ordered Hf₀.₅Zr₀.₅SiO₄ (I4̄m2, No. 119) was studied in SevenNet-l3i5+D3(BJ) (machine-learned potential), where its ΔEf equals -3.21 eV per atom.